Calculated properties

When the (001) surface of SrPd2Ge2 (space group I4/mmm) (sites: 2) is calculated with the study of adsorption in the RPA (on RPBE's orbitals and structures), the RPA site energy difference for adsorbed H (atop minus most favorable other site) is 0.19 eV and the E_top − E_other for CO (RPA, most favorable other site) is 0.58 eV.

When the (001) surface of Sc2RuPd (space group No. 51) (sites: 2) is calculated with the study of adsorption in the RPA (on RPBE's orbitals and structures), the RPA site energy difference for adsorbed H (atop minus most favorable other site) is 0.42 eV and the E_top − E_other for CO (RPA, most favorable other site) is 0.11 eV.

We ran the study of adsorption in the RPA (on RPBE's orbitals and structures) on the (010) surface of MgNi (space group No. 63) (sites: 2) and found that its RPA site energy difference for adsorbed H (atop minus most favorable other site) is 0.05 eV and its E_top − E_other for CO (RPA, most favorable other site) is 0.18 eV.

When the (010) surface of Ni2PtSi6 (space group C2/c) (sites: 2) is calculated with the study of adsorption in the RPA (on RPBE's orbitals and structures), the RPA site energy difference for adsorbed H (atop minus most favorable other site) is 0.14 eV.